DFT results

formula	case	theory	remark	result
Ru(10-10) with 1.1×10¹⁴ O/cm² on its terrace	etch step *Ru + *O → RuO(g) (the Ru is an adatom, and takes O from the terrace), surface unit cell of 0.92 nm²	transition-state theory on RPBE//r²SCAN+rVV10	not checked against measurements; a structure isn't fully relaxed; its electronic state is in doubt; r2SCAN+rVV10's magnetism here may be an artefact; the products lie above the transition state	log10 of the rate constant of crossing the barrier in s⁻¹ (25 °C) -0.6; log10 of the rate constant of crossing the barrier in s⁻¹ (250 °C) 5.2; log10 of the rate constant of crossing the barrier in s⁻¹ (600 °C) 8.4
H/GaN(000-1)	reaction B(C2H5)3(g) + H* → B(C2H5)2* + C2H6(g) (exchange with a surface group; the molecule's C atom bonds to the surface group's H atom, and the rest of the molecule stays on the surface) at a surface N atom, θ_H = 0.75 ML, cell area 1.05 nm²	transition-state theory on ωB97M-V//r²SCAN+rVV10	not checked against measurements	log10 of the rate constant of crossing the barrier in s⁻¹ (from the adsorbed state, 700 °C) 0.9; log10 of the rate constant of crossing the barrier in s⁻¹ (from the adsorbed state, 900 °C) 2.9; log10 of the rate constant of crossing the barrier in s⁻¹ (from the adsorbed state, 1100 °C) 4.3
SiO2(101) (α-cristobalite, 4.9 single silanols/nm²)	reaction O-InMe2* + N2O → O-InMe(OMe)* + N2 (oxidant's insertion; following O-H* + InMe3 → O-InMe2* + CH4; the grafted In is bonded to one O and one OH of the surface), 1.63 nm² surface cell	transition-state theory on HSE06-D3(BJ)//r²SCAN+rVV10	not checked against measurements	log10 of the rate constant of crossing the barrier in s⁻¹ (from the adsorbed state, 300 °C) -7.9; log10 of the rate constant of crossing the barrier in s⁻¹ (from the adsorbed state, 400 °C) -5.0
NiCl2(10-14) surface	ligand transfer Cl* + SiI(CH3)3 → I* + SiCl(CH3)3, which hands I to a top Ni atom (originally bonded to 5 Cl), surface unit cell of 1.44 nm²	transition-state theory on HSE06-D3(BJ)//r²SCAN+rVV10	r2SCAN+rVV10 missed its lab check on barriers	log10 of the rate constant of crossing the barrier in s⁻¹ (from the adsorbed state, 150 °C) -0.7; log10 of the rate constant of crossing the barrier in s⁻¹ (from the adsorbed state, 250 °C) 1.8; log10 of the rate constant of crossing the barrier in s⁻¹ (from the adsorbed state, 350 °C) 3.5
Si(100)-(2×1):H (one H per dimer atom)	reaction Si-H* + GeBr4 → Si-GeBr3* + HBr (ligand exchange on a hydrogen-ended surface), 1.18 nm² surface cell	transition-state theory on r²SCAN+rVV10	not checked against measurements	log10 of the rate constant of crossing the barrier in s⁻¹ (from the adsorbed state, 300 °C) 0.2; log10 of the rate constant of crossing the barrier in s⁻¹ (from the adsorbed state, 400 °C) 2.1
otherwise H-covered 4H-SiC(11-20)	reaction F* + H* → HF(g) (recombinative desorption) at two bonded surface atoms (Si-F and C-H), 1.07 nm² cell	transition-state theory on r²SCAN+rVV10	this method missed its lab check on barriers; the products lie above the transition state	log10 of the rate constant of crossing the barrier in s⁻¹ (1100 °C) -0.4; log10 of the rate constant of crossing the barrier in s⁻¹ (1350 °C) 1.8; log10 of the rate constant of crossing the barrier in s⁻¹ (1600 °C) 3.5
Ta(110) with 4.9×10¹⁴ Cl/cm² on its terrace	etch step *TaCl2 + *Cl → TaCl3(g) (the Ta is an adatom, and takes Cl from the terrace), surface unit cell of 1.23 nm²	transition-state theory on RPBE//r²SCAN+rVV10	not checked against measurements; a higher saddle may lie on the way; the products lie above the transition state	log10 of the rate constant of crossing the barrier in s⁻¹ (25 °C) 1.1; log10 of the rate constant of crossing the barrier in s⁻¹ (250 °C) 6.0; log10 of the rate constant of crossing the barrier in s⁻¹ (600 °C) 8.6
otherwise H-terminated InN(0001)	reaction CH3* + H* → CH4(g) (recombinative desorption) at two neighbouring top atoms (In-CH3 and In-H), θ_H = 0.75 ML, cell area 1.30 nm²	transition-state theory on RPBE//r²SCAN+rVV10	r2SCAN+rVV10 missed its lab check on barriers	log10 of the rate constant of crossing the barrier in s⁻¹ (400 °C) -0.1; log10 of the rate constant of crossing the barrier in s⁻¹ (550 °C) 2.2; log10 of the rate constant of crossing the barrier in s⁻¹ (700 °C) 3.8
β-Si3N4(0001) with 6.0 × 10¹⁴ NH2/cm² and 6.0 × 10¹⁴ NH/cm²	etch step (*N)2(*NH)SiH + HF(g) + H2O(g) → (*N)2SiHF···*NH2 + H2O(g) (HF adding across the Si-N back bond (to *NH), with H2O as the proton's relay), 1.50 nm² supercell	transition-state theory on rev-vdW-DF2//r²SCAN+rVV10	r2SCAN+rVV10 missed its lab check on barriers; the products lie above the transition state	log10 of the rate constant of crossing the barrier in s⁻¹ (from the adsorbed state, 25 °C) -3.8; log10 of the rate constant of crossing the barrier in s⁻¹ (from the adsorbed state, 250 °C) 3.1; log10 of the rate constant of crossing the barrier in s⁻¹ (from the adsorbed state, 600 °C) 6.8
hydroxylated α-Al2O3(0001), with 15.3 bridging OH per nm²	reaction O-H* + (O)2HfCl2* → (O)3HfCl* + HCl (later ligand exchange; following O-H* + HfCl4 → O-HfCl3* + HCl and then O-H* + O-HfCl3* → (O)2HfCl2* + HCl; the grafted Hf is bonded to two O and one OH of the surface), 1.37 nm² cell	transition-state theory on HSE06-D3(BJ)//r²SCAN+rVV10	r2SCAN+rVV10 missed its lab check on barriers; a lower path may exist; may be largely strain; the products lie above the transition state; the saddle may be that of another motion	log10 of the rate constant of crossing the barrier in s⁻¹ (100 °C) -11.4; log10 of the rate constant of crossing the barrier in s⁻¹ (200 °C) -5.9; log10 of the rate constant of crossing the barrier in s⁻¹ (300 °C) -2.4; log10 of the rate constant of crossing the barrier in s⁻¹ (400 °C) 0.1
otherwise H-passivated Ge(110) surface	reaction Ga(CH3)2* + H* → GaCH3* + CH4(g) (elimination from an adsorbed fragment; the group's CH3 leaves with the other site's H) at two bonded surface atoms (Ge-Ga(CH3)2 and Ge-H), surface cell area 1.36 nm²	transition-state theory on ωB97M-V//r²SCAN+rVV10	not checked against measurements	log10 of the rate constant of crossing the barrier in s⁻¹ (300 °C) -5.5; log10 of the rate constant of crossing the barrier in s⁻¹ (400 °C) -2.8; log10 of the rate constant of crossing the barrier in s⁻¹ (500 °C) -0.7
hydroxylated bixbyite Y2O3(111), with 3.1 bridging OH per nm²	etch step *Y + *OH + HF(g) + H2O(g) → *Y-F + H2O(g) + H2O(g) (HF turning OH into H2O, with H2O as the proton's relay), surface unit cell of 1.94 nm²	transition-state theory on rev-vdW-DF2//r²SCAN+rVV10	not checked against measurements; a lower path may exist; the products lie above the transition state	log10 of the rate constant of crossing the barrier in s⁻¹ (from the adsorbed state, 25 °C) 5.6; log10 of the rate constant of crossing the barrier in s⁻¹ (from the adsorbed state, 250 °C) 8.6; log10 of the rate constant of crossing the barrier in s⁻¹ (from the adsorbed state, 600 °C) 10.2
clean iridium (111) surface	reaction MoCl5 → MoCl4* + Cl* (dissociative adsorption), surface cell area 1.02 nm²	transition-state theory on rev-vdW-DF2//r²SCAN+rVV10	r2SCAN+rVV10 missed its lab check on barriers	log10 of the rate constant of crossing the barrier in s⁻¹ (from the adsorbed state, 100 °C) 10.8; log10 of the rate constant of crossing the barrier in s⁻¹ (from the adsorbed state, 200 °C) 11.2; log10 of the rate constant of crossing the barrier in s⁻¹ (from the adsorbed state, 300 °C) 11.5; log10 of the rate constant of crossing the barrier in s⁻¹ (from the adsorbed state, 400 °C) 11.7
clean InAs(001)-β2(2×4)	reaction PH2C(CH3)3(g) → PHC(CH3)3* + H* (dissociative adsorption; PHC(CH3)3 goes to the In atom and H to the As atom) at a threefold atom at the trench's edge and the dimer atom that it bears (bare In and bare As), 2.96 nm² cell	transition-state theory on RPBE//r²SCAN+rVV10	r2SCAN+rVV10 missed its lab check on barriers	log10 of the rate constant of crossing the barrier in s⁻¹ (from the adsorbed state, 400 °C) 5.2
otherwise clean GaAs(111)A-2×2	reaction C2H5* + H* → C2H6(g) (recombinative desorption) at two bonded surface atoms (Ga-C2H5 and As-H), surface cell area 1.66 nm²	transition-state theory on RPBE//r²SCAN+rVV10	r2SCAN+rVV10 missed its lab check on barriers; a higher saddle may lie on the way	log10 of the rate constant of crossing the barrier in s⁻¹ (400 °C) 3.0; log10 of the rate constant of crossing the barrier in s⁻¹ (550 °C) 4.8; log10 of the rate constant of crossing the barrier in s⁻¹ (700 °C) 6.1
fluorinated wurtzite ZnO (10-10) surface with an F coverage of 11.9 nm⁻²	ligand transfer F* + Ga(NMe2)3 → NMe2* + GaF(NMe2)2, which hands NMe2 to a top Zn atom (originally bonded to 4 F and 1 O), surface unit cell of 1.34 nm²	transition-state theory on r²SCAN+rVV10	this method missed its lab check on barriers; a higher saddle may lie on the way; its electronic state is in doubt; the path was followed in a higher electronic state; the products lie above the transition state; the surface is metastable, as it has a lower form	log10 of the rate constant of crossing the barrier in s⁻¹ (from the adsorbed state, 150 °C) -5.1; log10 of the rate constant of crossing the barrier in s⁻¹ (from the adsorbed state, 250 °C) -1.5; log10 of the rate constant of crossing the barrier in s⁻¹ (from the adsorbed state, 350 °C) 0.9
otherwise uncovered (110) surface of InP	reaction SH* → S* + H* (decomposition of an adsorbed fragment; the group's H moves to a surface P atom that is three or more bonds from its site, and its S atom bonds to a surface In atom that is two bonds from its site) at two bonded surface atoms (In-SH and P-H), surface cell area 1.47 nm²	transition-state theory on ωB97M-V//r²SCAN+rVV10	r2SCAN+rVV10 missed its lab check on barriers	log10 of the rate constant of crossing the barrier in s⁻¹ (from the start of the path, 400 °C) 5.2; log10 of the rate constant of crossing the barrier in s⁻¹ (from the start of the path, 550 °C) 6.4; log10 of the rate constant of crossing the barrier in s⁻¹ (from the start of the path, 700 °C) 7.2
(2×1)-reconstructed Si0.5Ge0.5(100) surface with each dimer atom terminated by one chlorine atom	etch step (*Si)GeCl3 → *SiCl + GeCl2(g) (GeCl2 leaving; once the site has reacted with 2 HCl), before its 2.15 and 2.43 Å bonds break, the reacting Ge has bonded neighbors Cl at 2.15, 2.15, 2.15 Å and Si at 2.43 Å, simulation cell area 1.22 nm²	transition-state theory on rev-vdW-DF2//r²SCAN+rVV10	r2SCAN+rVV10 missed its lab check on barriers; includes the strain of a crowded layer; one random arrangement of the alloy	log10 of the rate constant of crossing the barrier in s⁻¹ (25 °C) 2.2; log10 of the rate constant of crossing the barrier in s⁻¹ (250 °C) 6.8; log10 of the rate constant of crossing the barrier in s⁻¹ (600 °C) 9.2
bare monoclinic ZrO2(-111)	ligand transfer O* + COCl2 → O-COCl* + Cl*, which hands Cl to a top Zr atom (originally bonded to 6 O), 1.33 nm² cell	transition-state theory on HSE06-D3(BJ)//r²SCAN+rVV10	not checked against measurements; a lower path may exist	log10 of the rate constant of crossing the barrier in s⁻¹ (from the adsorbed state, 150 °C) 10.4; log10 of the rate constant of crossing the barrier in s⁻¹ (from the adsorbed state, 250 °C) 10.7; log10 of the rate constant of crossing the barrier in s⁻¹ (from the adsorbed state, 350 °C) 11.0
bare Pt(111)	reaction N2H4 → NH2* + NH2* (dissociative adsorption), 1.07 nm² cell	transition-state theory on RPBE//r²SCAN+rVV10	r2SCAN+rVV10 missed its lab check on barriers; a structure isn't fully relaxed; its electronic state is in doubt	log10 of the rate constant of crossing the barrier in s⁻¹ (from the adsorbed state, 100 °C) 2.4; log10 of the rate constant of crossing the barrier in s⁻¹ (from the adsorbed state, 200 °C) 4.6; log10 of the rate constant of crossing the barrier in s⁻¹ (from the adsorbed state, 300 °C) 6.0; log10 of the rate constant of crossing the barrier in s⁻¹ (from the adsorbed state, 400 °C) 7.0
BaF2(111)	ligand transfer F* + BCl3 → Cl* + BFCl2, which hands Cl to a top Ba atom (originally bonded to 7 F), 1.48 nm² cell	transition-state theory on HSE06-D3(BJ)//r²SCAN+rVV10	r2SCAN+rVV10 missed its lab check on barriers; a lower path may exist; the products lie above the transition state; the saddle may be that of another motion	log10 of the rate constant of crossing the barrier in s⁻¹ (from the adsorbed state, 150 °C) 8.0; log10 of the rate constant of crossing the barrier in s⁻¹ (from the adsorbed state, 250 °C) 9.0; log10 of the rate constant of crossing the barrier in s⁻¹ (from the adsorbed state, 350 °C) 9.7
Ti(0001) with 3.4×10¹⁴ I/cm² on its terrace	etch step *TiI2 + *I → TiI3(g) (the Ti is an adatom, and takes I from the terrace), surface unit cell of 1.19 nm²	transition-state theory on rev-vdW-DF2//r²SCAN+rVV10	not checked against measurements; its electronic state is in doubt; r2SCAN+rVV10's magnetism here may be an artefact; the products lie above the transition state; the saddle may be that of another motion	log10 of the rate constant of crossing the barrier in s⁻¹ (25 °C) 5.1; log10 of the rate constant of crossing the barrier in s⁻¹ (250 °C) 8.2; log10 of the rate constant of crossing the barrier in s⁻¹ (600 °C) 9.9